DFT results

When CoNiGeSi in P21/m is calculated with DFT (PBE), the density of states N(E) averaged over approximately EF ± 0.2 eV is 0.370 states/eV per atom.
We ran PBE+D3(BJ) on a sheet of Mg2ClBr3 in P2/m (1 layer) and found that its cleaving energy is 0.20 J/m2.
When the (010) surface of GeSe2 in Fdd2 (10.1 Å film) is calculated with DFT (PBE), the surface energy γ is 0.20 J/m2.
When NbYO4 in P2/c, monoclinic is calculated with DFT (PBEsol), the length of lattice vector a is 5.090 Å, the b lattice parameter is 5.394 Å and the lattice parameter c is 5.281 Å.
We ran LAK on the (001) FeSi-type OsSi surface in P2_13, cubic (7.2 Å thick film) and found that its vacuum work function is 4.82 eV.
When Ga4AlAs5 in I-4 is calculated with PET-OMat-S+D3(BJ) (machine-learned potential), the volume is 22.9 Å^3/atom.
When the neutral point defect C_i in Ru2GeSi in P2_1, monoclinic (32-atom cell, μi = μi(pure element)) is calculated with SevenNet-l3i5+D3(BJ) (machine-learned potential), the defect formation energy is 2.36 eV.
We ran SevenNet-l3i5+D3(BJ) (machine-learned potential) on a sheet of In5GaSe4S2 in Cm (2 layers) and found that its cleaving energy is 0.27 J/m2.
We ran optB88-vdW on Ru6NbTa in P4/mmm, tetragonal and found that its density of states N(E) averaged over approximately EF ± 0.4 eV is 1.119 states/eV per atom.
We ran r²SCAN+D3(BJ) on the neutral point defect v_F (10-fold site) in Ca2SrF6 in I4/mmm, tetragonal (36-atom cell, μi = μi(pure element)) (remark: doubtful: it includes the strain energy of another functional's geometry) and found that its defect formation energy is 7.01 eV.
When the neutral point defect v_B in Mo2CB in R-3m, rhombohedral (28-atom cell, μi = μi(pure element)) is calculated with PET-OMat-S (machine-learned potential), the defect formation energy is -0.26 eV.
When ReMoS3Se in P3m1, trigonal (at a (0001) biaxial strain of -3%) is calculated with SCAN, the density of states N(E) averaged over approximately EF ± 0.4 eV is 0.260 states/eV per atom.
We ran rev-vdW-DF2 on SnSTe in P3m1, trigonal and found that its volume is 27.0 Å^3/atom.
We ran DFT (PBE) on GaAlLa2O6 in C2/m, monoclinic (remark: doubtful) and found that its mh* (harmonic average over directions) is 1.528 m0.
We ran DFT (PBEsol) on the neutral point defect F_i in TaCrSe4 in P-6m2, hexagonal (24-atom simulation cell) and found that its density of states N(E) averaged over approximately EF ± 0.4 eV is 0.649 states/eV per atom, its spin polarization near the Fermi level is 18.89 %, its net spin magnetic moment per cell is 7.596 Bohr magnetons and its highest spin moment of any atom is 2.487 Bohr magnetons.
We ran DFT (LDA) on Mg4SiGe in P4/mmm, tetragonal and found that its K0 is 59 GPa.